bare wurtzite ZnO(10-10), N atom (in C2H6N; bonded to 2 C, and to 2 Zn of the surface) of the adsorbed product of the step SiH(NMe2)3 → SiH(NMe2)2* + NMe2*, coverage 0.75 per nm²
functional: r2SCAN on r2SCAN+rVV10 geometries
remark: the product may have lower forms
Q_Bader of N (ground state): -1.21 e
net Bader charge of the core-ionized nitrogen atom, core-hole charge included: -1.18 e
Bader electrons gained by the adsorbate upon core-hole creation (overestimates the charge transfer): 0.37

clean (10-10) surface of AlN, N atom (in C2H8NSi; bonded to 2 C and Si, and to Al of the surface) of reacted SiH3(NMe2) (split into C2H8NSi (on Al and N) and H (on Al)), coverage 1.08 per nm²
functional: r2SCAN on r2SCAN+rVV10 geometries
remark: other products may be lower
Q_Bader of N (ground state): -1.57 e
net Bader charge of the core-ionized nitrogen atom, core-hole charge included: -1.38 e
Bader electrons gained by the adsorbate upon core-hole creation (overestimates the charge transfer): 0.19

Ru(0001) surface with a monolayer of hydrogen adsorbed at fcc hollow sites, N atom (in C12H31MoN4, which has no bond to the surface; bonded to 2 C and Mo) of reacted Mo(NtBu)2(NMe2)2 (turned into C12H31MoN4 (with H from the slab, with no bond to the surface)), coverage 0.63 per nm²
functional: r2SCAN on r2SCAN+rVV10 geometries
remark: other products may be lower; a charge-transfer final state, so the main line may lie higher
net Bader charge of the core-ionized nitrogen atom, core-hole charge included: -1.16 e
Bader electrons gained by the adsorbate upon core-hole creation (overestimates the charge transfer): 0.71

m-hafnium oxide, niobium-nitrogen pair (NbHf–NO), charge 0, on the O site with 4 Hf at 2.14 to 2.25 Å, atom: N with 1 Nb at 1.94 Å and 3 Hf at 2.19 to 2.27 Å, part of the defect
functional: r2SCAN meta-GGA
QTAIM atomic charge of N in the ground state: -1.57 e

clean (100) surface of TiN, N atom (in C3H10NSi; bonded to H and Si, and to Ti of the surface) of the adsorbed product of the step SiMe3(NHSiMe3) → SiMe3* + NHSiMe3*, coverage 0.86 per nm²
functional: r2SCAN on r2SCAN+rVV10 geometries
remark: the program warned about the relaxation's electronic state; the product may have lower forms; the hole is probably overscreened in this small cell
net Bader charge of the core-ionized nitrogen atom, core-hole charge included: -1.45 e
Bader electrons gained by the adsorbate upon core-hole creation (overestimates the charge transfer): 0.48

wurtzite gallium nitride, rhodium substitutional on gallium (RhGa), charge +2, atom: N with 1 Rh at 1.92 Å and 3 Ga at 2.02 Å, 1.9 Å from the defect
functional: r2SCAN meta-GGA
QTAIM atomic charge of N in the ground state: -1.29 e
Δq_Bader(N) relative to the pristine bulk: 0.32 e

monoclinic gallium oxide, sulfur-nitrogen pair (SO–NO), charge +3, on the O site with 3 Ga at 1.84 to 1.94 Å, atom: N with 1 S at 1.62 Å and 3 Ga at 1.95 to 2.26 Å, part of the defect
functional: r2SCAN meta-GGA
QTAIM atomic charge of N in the ground state: -1.53 e

pristine Ta(110), N atom (bonded to 2 C and Si, and to Ta of the surface) of intact adsorbed SiMe3(NMe2), coverage 0.81 per nm²
functional: r2SCAN on r2SCAN+rVV10 geometries
Q_Bader of N (ground state): -1.48 e
net Bader charge of the core-ionized nitrogen atom, core-hole charge included: -1.32 e
Bader electrons gained by the adsorbate upon core-hole creation (overestimates the charge transfer): 0.39

orthorhombic Hf0.5Zr0.5O2 sandwiched between two TiN(111) electrodes with 5.6 extra O/nm², N atom (bonded to 6 Ti at 2.13 to 2.17 Å; 3.0 Å from the defect's centre; 3.5 Å into the electrode from the electrode's outer plane that the polarization points away from) at an N vacancy (3.5 Å into the electrode from the electrode's outer plane that the polarization points towards) in a stack
functional: r2SCAN meta-GGA
remark: one small model of the interface; the oxide has a head-to-head domain wall
topological (Bader) charge of N in the ground state: -1.84 e

clean (100) facet of the cubic polymorph of TaN (distorted structure), N atom (bonded to 2 C and Si, and to Ta of the surface; one of 2 alike) of intact adsorbed SiH2(NEt2)2, coverage 0.65 per nm²
functional: r2SCAN on r2SCAN+rVV10 geometries
remark: the thin slab distorts; the surface is metastable, as it has a lower form
Q_Bader of N (ground state): -1.47 e

pristine (10-10) facet of β-phase Si3N4, surface N atom (bonded to H and 2 Si; level with the adsorbate-free surface's top heavy atom) beside reacted HCl (split into Cl (on Si) and H (on N)), coverage 0.76 per nm²
functional: r2SCAN on r2SCAN+rVV10 geometries
remark: other products may be lower
Q_Bader of N (ground state): -1.99 e
net Bader charge of the core-ionized nitrogen atom, core-hole charge included: -1.57 e

orthorhombic Si2N2O (disilicon dinitride oxide) (Cmc21, #36), phosphorus-phosphorus pair (PSi–PSi), charge -2
functional: r2SCAN meta-GGA
Bader charge on a single N atom at 3.7 Å from the defect centre: -2.32 e
Bader charge on a single N atom at 4.1 Å from the defect centre: -2.25 e
Bader charge on a single N atom at 4.5 Å from the defect centre: -2.30 e
Bader charge on a single Si atom at 4.7 Å from the defect centre: 3.08 e

CoSi2 (Fm-3m), cleavage through a sheet of N on Si sites in the (111) plane, fluorite-type structure, 2.05 N per nm² or 1 per 4 primitive cells of the plane, neutral cell, cut between atomic planes 1.53 Å apart, with Si outermost on both sides, with N on the relaxed surface after cleaving
functional: r2SCAN meta-GGA
remark: r2SCAN probably overstates the clean faces' magnetism
QTAIM atomic charge q(N): -1.26 e
minimum N-Co distance: 1.779 Å
height of nitrogen relative to the outermost substrate atom: -0.29 Å

clean NiSi(010) (Pnma setting, b the shortest axis), N atom (bonded to H and 2 Si, and to Si of the surface) of intact adsorbed SiMe3(NHSiMe3), coverage 0.44 per nm²
functional: r2SCAN on r2SCAN+rVV10 geometries
remark: the thin slab distorts; the surface is metastable, as it has a lower form; at best metastable, as a reacted form is lower
Q_Bader of N (ground state): -1.97 e
net Bader charge of the core-ionized nitrogen atom, core-hole charge included: -1.65 e
Bader electrons gained by the adsorbate upon core-hole creation (overestimates the charge transfer): 0.37

cubic Sc2O3 (Ia-3), N on O's site next to interstitial H, charge 0, atom: N with 1 H at 1.03 Å, 4 Sc at 2.14 to 2.21 Å and 1 O at 2.76 Å, part of the defect
functional: r2SCAN meta-GGA
QTAIM atomic charge of N in the ground state: -1.68 e

hexagonal boron nitride, antisite nitrogen on the boron sublattice (NB), at the measured lattice, charge +2, atom: N with 3 N at 1.35 Å, part of the defect
functional: r2SCAN meta-GGA
QTAIM atomic charge of N in the ground state: 0.08 e

Si(100)-(2×1) with the dangling bond of every dimer atom saturated by one F, N atom (bonded to 2 C and Ti; one of 3 alike) of intact adsorbed Ti(NMe2)4, coverage 0.85 per nm²
functional: r2SCAN on r2SCAN+rVV10 geometries
remark: partly dissociated, with a bond stretched by over 18%; at best metastable, as a reacted form is lower
Q_Bader of N (ground state): -1.23 e
net Bader charge of the core-ionized nitrogen atom, core-hole charge included: -1.18 e
Bader electrons gained by the adsorbate upon core-hole creation (overestimates the charge transfer): 0.14
spread of the N 1s initial-state shifts across like atoms (highest minus lowest): 0.29 eV

bare anatase TiO2(101), N atom (bonded to 2 N, and to Ti of the surface) of intact adsorbed benzotriazole, coverage 0.86 per nm²
functional: r2SCAN on r2SCAN+rVV10 geometries
Q_Bader of N (ground state): -0.21 e
net Bader charge of the core-ionized nitrogen atom, core-hole charge included: -0.45 e
Bader electrons gained by the adsorbate upon core-hole creation (overestimates the charge transfer): 0.13

hydroxylated alpha-phase Al2O3 (0001) with 15.3 × 10¹⁴ bridging OH groups per cm², N atom (bonded to 2 C and In; accepting an H bond from O; one of 3 alike) of intact adsorbed In(NMe2)3, coverage 0.73 per nm²
functional: r2SCAN on r2SCAN+rVV10 geometries
Q_Bader of N (ground state): -1.23 e
net Bader charge of the core-ionized nitrogen atom, core-hole charge included: -1.18 e
Bader electrons gained by the adsorbate upon core-hole creation (overestimates the charge transfer): 0.15
spread of the N 1s initial-state shifts across like atoms (highest minus lowest): 0.20 eV

clean (110) surface of GaAs, N atom (bonded to 2 C and Hf; one of 2 alike) of intact adsorbed Hf(NMe2)4, coverage 0.74 per nm²
functional: r2SCAN on r2SCAN+rVV10 geometries
Q_Bader of N (ground state): -1.26 e
net Bader charge of the core-ionized nitrogen atom, core-hole charge included: -1.19 e
Bader electrons gained by the adsorbate upon core-hole creation (overestimates the charge transfer): 0.25

zinc-blende ZnS(110) with one H2S per top-layer Zn, one third dissociated to SH + H, N atom (in NH4, which has no bond to the surface; bonded to 4 H; donating 3 H bonds to S) of reacted NH3 (turned into NH4 (with H from the slab, with no bond to the surface)), coverage 0.82 per nm²
functional: r2SCAN on r2SCAN+rVV10 geometries
remark: the surface is metastable, as it has a lower form; other products may be lower
Q_Bader of N (ground state): -1.27 e
net Bader charge of the core-ionized nitrogen atom, core-hole charge included: -1.32 e
Bader electrons gained by the adsorbate upon core-hole creation (overestimates the charge transfer): 0.35

single N atom inserted into amorphous Al60Ti40, in one cell, at the highest saddle of the easiest endless path, with nearby atoms Al 1.90, Al 1.95, Ti 1.95, Ti 2.18 Å away
functional: r2SCAN meta-GGA
remark: a learned potential made the glass
atoms-in-molecules (AIM) net charge on the N atom: -2.07 e
est. partial vol. of N: 4.3 Å^3
shift in the cell's net magnetic moment on N addition: -1.49 Bohr magnetons
maximum host-atom displacement d_max (found for aluminum): 0.62 Å

single N atom inserted into amorphous W64B20N16, in one cell, at the highest saddle of the easiest endless path, with nearby atoms B 1.41, W 2.02, W 2.06 Å away
functional: r2SCAN meta-GGA
remark: a learned potential made the glass
atoms-in-molecules (AIM) net charge on the N atom: -1.68 e
est. partial vol. of N: 6.1 Å^3
maximum host-atom displacement d_max (found for tungsten): 0.75 Å

amorphous HfO2 between TaN(001) electrodes with 4.8 more O per nm², N atom (bonded to 5 Ta at 2.18 to 2.29 Å; 3.2 Å from the defect's centre; in the electrode's outer plane) at N on O's site (2.1 Å into the amorphous HfO2 from the electrode's outer plane) in a stack
functional: r2SCAN meta-GGA
remark: one small model of the interface; the stack has a lower, rebuilt form; includes a wider rearrangement of the stack
topological (Bader) charge of N in the ground state: -1.78 e

pristine Al(111), N atom (bonded to 2 C and Hf; one of 2 alike) of intact adsorbed Hf(NEtMe)4, coverage 0.69 per nm²
functional: r2SCAN on r2SCAN+rVV10 geometries
Q_Bader of N (ground state): -1.27 e